{"formula": "single gas-phase pair of neutral Ne and Cd atoms", "case": "lowest electronic state found, spin-unrestricted", "xc": "scalar-relativistic r²SCAN", "⟨S^2⟩ at 1.1 Å separation": 0.00, "⟨S^2⟩ at 1.2 Å separation": 0.00, "⟨S^2⟩ at 1.3 Å separation": 0.00, "⟨S^2⟩ at 1.4 Å separation": 0.00, "⟨S^2⟩ at 1.5 Å separation": 0.00, "⟨S^2⟩ at 1.6 Å separation": 0.00}
{"formula": "single gas-phase pair of neutral Ar and Ag atoms", "case": "lowest electronic state found, spin-unrestricted", "xc": "scalar-relativistic r²SCAN", "⟨S^2⟩ at 0.25 Å separation": 0.76, "⟨S^2⟩ at 0.3 Å separation": 0.76, "⟨S^2⟩ at 0.35 Å separation": 3.76, "⟨S^2⟩ at 0.4 Å separation": 0.75, "⟨S^2⟩ at 0.45 Å separation": 0.75, "⟨S^2⟩ at 0.5 Å separation": 0.76}
{"formula": "an isolated pair of neutral Rh and Re atoms", "case": "lowest electronic state found, spin-unrestricted", "xc": "scalar-relativistic r²SCAN", "⟨S^2⟩ at 0.4 Å separation": 6.01, "⟨S^2⟩ at 0.45 Å separation": 6.01, "⟨S^2⟩ at 0.5 Å separation": 6.01, "⟨S^2⟩ at 0.6 Å separation": 12, "⟨S^2⟩ at 0.7 Å separation": 12, "⟨S^2⟩ at 0.8 Å separation": 6.36}
{"formula": "an isolated pair of neutral K and Sr atoms", "case": "lowest electronic state found, spin-unrestricted", "xc": "scalar-relativistic r²SCAN", "⟨S^2⟩ at 1.2 Å separation": 0.76, "⟨S^2⟩ at 1.3 Å separation": 0.75, "⟨S^2⟩ at 1.4 Å separation": 0.75, "⟨S^2⟩ at 1.5 Å separation": 0.76, "⟨S^2⟩ at 1.6 Å separation": 0.76, "⟨S^2⟩ at 1.8 Å separation": 0.80}
{"formula": "an isolated pair of neutral Li and Tl atoms", "case": "lowest electronic state found, spin-unrestricted", "xc": "scalar-relativistic r²SCAN", "⟨S^2⟩ at 0.125 Å separation": 2.01, "⟨S^2⟩ at 0.15 Å separation": 2.01, "⟨S^2⟩ at 0.2 Å separation": 2.01, "⟨S^2⟩ at 0.25 Å separation": 2.01, "⟨S^2⟩ at 0.3 Å separation": 2.01, "⟨S^2⟩ at 0.35 Å separation": 2.01}
{"formula": "an isolated pair of neutral H and La atoms", "case": "lowest electronic state found, spin-unrestricted", "xc": "scalar-relativistic r²SCAN", "⟨S^2⟩ at 1.2 Å separation": 0.00, "⟨S^2⟩ at 1.3 Å separation": 0.00, "⟨S^2⟩ at 1.4 Å separation": 2.00, "⟨S^2⟩ at 1.5 Å separation": 2.00, "⟨S^2⟩ at 1.6 Å separation": 2.00}
{"formula": "single gas-phase pair of neutral Ru and Bi atoms", "case": "lowest electronic state found, spin-unrestricted", "xc": "scalar-relativistic r²SCAN", "⟨S^2⟩ at 1.5 Å separation": 0.75, "⟨S^2⟩ at 1.6 Å separation": 0.75, "⟨S^2⟩ at 1.8 Å separation": 0.79, "⟨S^2⟩ at 2 Å separation": 0.87, "⟨S^2⟩ at 2.2 Å separation": 1.21, "⟨S^2⟩ at 2.4 Å separation": 1.73}
{"formula": "single gas-phase pair of neutral Sn and La atoms", "case": "lowest electronic state found, spin-unrestricted", "xc": "scalar-relativistic r²SCAN", "⟨S^2⟩ at 0.35 Å separation": 0.75, "⟨S^2⟩ at 0.4 Å separation": 0.75, "⟨S^2⟩ at 0.45 Å separation": 0.75, "⟨S^2⟩ at 0.5 Å separation": 0.75, "⟨S^2⟩ at 0.6 Å separation": 1.60, "⟨S^2⟩ at 0.7 Å separation": 1.22}
{"formula": "an isolated pair of neutral Cl and Ga atoms", "case": "lowest electronic state found, spin-unrestricted", "xc": "scalar-relativistic r²SCAN", "⟨S^2⟩ at 0.2 Å separation": 2.01, "⟨S^2⟩ at 0.25 Å separation": 0.00, "⟨S^2⟩ at 0.3 Å separation": 0.00, "⟨S^2⟩ at 0.35 Å separation": 0.00, "⟨S^2⟩ at 0.4 Å separation": 2.02, "⟨S^2⟩ at 0.45 Å separation": 2.01}
{"formula": "single gas-phase pair of neutral P and Tc atoms", "case": "lowest electronic state found, spin-unrestricted", "xc": "scalar-relativistic r²SCAN", "⟨S^2⟩ at 0.5 Å separation": 0.00, "⟨S^2⟩ at 0.6 Å separation": 2.01, "⟨S^2⟩ at 0.7 Å separation": 2.01, "⟨S^2⟩ at 0.8 Å separation": 2.01, "⟨S^2⟩ at 0.9 Å separation": 2.01, "⟨S^2⟩ at 1 Å separation": 0.00}
{"formula": "single gas-phase pair of neutral Be and Mn atoms", "case": "lowest electronic state found, spin-unrestricted", "xc": "scalar-relativistic r²SCAN", "⟨S^2⟩ at 0.1 Å separation": 0.75, "⟨S^2⟩ at 0.125 Å separation": 0.75, "⟨S^2⟩ at 0.15 Å separation": 0.75, "⟨S^2⟩ at 0.2 Å separation": 0.75, "⟨S^2⟩ at 0.25 Å separation": 0.75, "⟨S^2⟩ at 0.3 Å separation": 0.75}
{"formula": "single gas-phase pair of neutral Si and As atoms", "case": "lowest electronic state found, spin-unrestricted", "xc": "scalar-relativistic r²SCAN", "⟨S^2⟩ at 0.2 Å separation": 3.75, "⟨S^2⟩ at 0.25 Å separation": 3.76, "⟨S^2⟩ at 0.3 Å separation": 3.75, "⟨S^2⟩ at 0.35 Å separation": 3.75, "⟨S^2⟩ at 0.4 Å separation": 0.78, "⟨S^2⟩ at 0.45 Å separation": 0.76}
{"formula": "single gas-phase pair of neutral Rb and Ir atoms", "case": "lowest electronic state found, spin-unrestricted", "xc": "scalar-relativistic r²SCAN", "⟨S^2⟩ at 2.4 Å separation": 2.02}
{"formula": "single gas-phase pair of neutral He and Ta atoms", "case": "lowest electronic state found, spin-unrestricted", "xc": "scalar-relativistic r²SCAN", "⟨S^2⟩ at 0.8 Å separation": 3.77, "⟨S^2⟩ at 0.9 Å separation": 3.77, "⟨S^2⟩ at 1 Å separation": 3.77, "⟨S^2⟩ at 1.1 Å separation": 3.77, "⟨S^2⟩ at 1.2 Å separation": 3.77, "⟨S^2⟩ at 1.3 Å separation": 3.77}
{"formula": "single gas-phase pair of neutral Ne and Ru atoms", "case": "lowest electronic state found, spin-unrestricted", "xc": "scalar-relativistic r²SCAN", "⟨S^2⟩ at 0.2 Å separation": 2.01, "⟨S^2⟩ at 0.25 Å separation": 2.03, "⟨S^2⟩ at 0.3 Å separation": 2.02, "⟨S^2⟩ at 0.35 Å separation": 2.01, "⟨S^2⟩ at 0.4 Å separation": 2.01, "⟨S^2⟩ at 0.45 Å separation": 2.01}
{"formula": "single gas-phase pair of neutral Te and Tl atoms", "case": "lowest electronic state found, spin-unrestricted", "xc": "scalar-relativistic r²SCAN", "⟨S^2⟩ at 0.9 Å separation": 1.30, "⟨S^2⟩ at 1 Å separation": 0.76, "⟨S^2⟩ at 1.1 Å separation": 0.75, "⟨S^2⟩ at 1.2 Å separation": 0.75, "⟨S^2⟩ at 1.3 Å separation": 0.75, "⟨S^2⟩ at 1.4 Å separation": 0.75}
{"formula": "single gas-phase pair of neutral Ga and Cd atoms", "case": "lowest electronic state found, spin-unrestricted", "xc": "scalar-relativistic r²SCAN", "⟨S^2⟩ at 0.7 Å separation": 0.76, "⟨S^2⟩ at 0.8 Å separation": 0.76, "⟨S^2⟩ at 0.9 Å separation": 0.76, "⟨S^2⟩ at 1 Å separation": 3.75, "⟨S^2⟩ at 1.1 Å separation": 3.76, "⟨S^2⟩ at 1.2 Å separation": 3.76}
{"formula": "single gas-phase pair of neutral Ga and Ru atoms", "case": "lowest electronic state found, spin-unrestricted", "xc": "scalar-relativistic r²SCAN", "⟨S^2⟩ at 0.7 Å separation": 0.75, "⟨S^2⟩ at 0.8 Å separation": 0.75, "⟨S^2⟩ at 0.9 Å separation": 0.76, "⟨S^2⟩ at 1 Å separation": 0.76, "⟨S^2⟩ at 1.1 Å separation": 0.76, "⟨S^2⟩ at 1.2 Å separation": 0.75}
{"formula": "single gas-phase pair of neutral P and V atoms", "case": "lowest electronic state found, spin-unrestricted", "xc": "scalar-relativistic r²SCAN", "⟨S^2⟩ at 1 Å separation": 6.01, "⟨S^2⟩ at 1.1 Å separation": 6.01, "⟨S^2⟩ at 1.2 Å separation": 6.02, "⟨S^2⟩ at 1.3 Å separation": 6.03, "⟨S^2⟩ at 1.4 Å separation": 6.04, "⟨S^2⟩ at 1.5 Å separation": 2.02}
{"formula": "single gas-phase pair of neutral Na and Te atoms", "case": "lowest electronic state found, spin-unrestricted", "xc": "scalar-relativistic r²SCAN", "remark": "the basis may hold a barely bound electron too tightly", "⟨S^2⟩ at 0.2 Å separation": 0.75, "⟨S^2⟩ at 0.4 Å separation": 0.75}
{"formula": "single gas-phase pair of neutral Rb and Nb atoms", "case": "lowest electronic state found, spin-unrestricted", "xc": "scalar-relativistic r²SCAN", "⟨S^2⟩ at 0.3 Å separation": 2.01, "⟨S^2⟩ at 0.35 Å separation": 0.00, "⟨S^2⟩ at 0.4 Å separation": 0.00, "⟨S^2⟩ at 0.45 Å separation": 0.00, "⟨S^2⟩ at 0.5 Å separation": 2.01, "⟨S^2⟩ at 0.6 Å separation": 2.00}
{"formula": "an isolated pair of neutral V and Hg atoms", "case": "lowest electronic state found, spin-unrestricted", "xc": "scalar-relativistic r²SCAN", "⟨S^2⟩ at 0.7 Å separation": 3.77, "⟨S^2⟩ at 0.8 Å separation": 3.77, "⟨S^2⟩ at 0.9 Å separation": 3.77, "⟨S^2⟩ at 1 Å separation": 3.77, "⟨S^2⟩ at 1.1 Å separation": 3.77, "⟨S^2⟩ at 1.2 Å separation": 8.76}
{"formula": "single gas-phase pair of neutral Na and Mn atoms", "case": "lowest electronic state found, spin-unrestricted", "xc": "scalar-relativistic r²SCAN", "⟨S^2⟩ at 2.8 Å separation": 12.02}
{"formula": "single gas-phase pair of neutral C and Bi atoms", "case": "lowest electronic state found, spin-unrestricted", "xc": "scalar-relativistic r²SCAN", "⟨S^2⟩ at 1.1 Å separation": 0.76, "⟨S^2⟩ at 1.2 Å separation": 0.76, "⟨S^2⟩ at 1.3 Å separation": 0.76, "⟨S^2⟩ at 1.4 Å separation": 0.76, "⟨S^2⟩ at 1.5 Å separation": 0.77, "⟨S^2⟩ at 1.6 Å separation": 0.78}